Calculated properties

According to r2SCAN, Y<sub>2</sub>Zn<sub>3</sub>N<sub>4</sub> (space group P2<sub>1</sub>/m) has a bulk modulus of 150 GPa.
According to r2SCAN+rVV10, Cs<sub>2</sub>Zn<sub>25</sub>Te<sub>26</sub> (space group P-4m2) has a bulk modulus of 46 GPa.
At the r2SCAN+rVV10 level, K5TlBi4Se2S8 (space group R-3m) shows a bulk modulus of 43 GPa.
At the r2SCAN level, Ta<sub>2</sub>InC (space group P6<sub>3</sub>/mmc) shows a bulk modulus of 181 GPa.
At the r2SCAN level, VW<sub>4</sub> (space group I4/mmm) shows a bulk modulus of 297 GPa.
According to r2SCAN, Pb4PtIr3O14 (space group C2/m) has a bulk modulus of 155 GPa.
At the r2SCAN level, RbYTeSe (space group R3m) shows a bulk modulus of 34 GPa.
According to r2SCAN, YPd5Tl2 (space group I4/mmm) has a bulk modulus of 47 GPa.
At the r2SCAN level, MgInI<sub>3</sub> (space group Pnma) shows a bulk modulus of 12 GPa.
According to r2SCAN+rVV10, Ga<sub>2</sub>Al<sub>2</sub>Ge<sub>4</sub>TeSe<sub>3</sub> (space group R3m) has a bulk modulus of 36 GPa.
According to PBEsol, Ga<sub>2</sub>SiTe (space group P-4m2) has a bulk modulus of 56 GPa.
At the r2SCAN+rVV10 level, BiInO2F2 (space group P2/c) shows a bulk modulus of 107 GPa.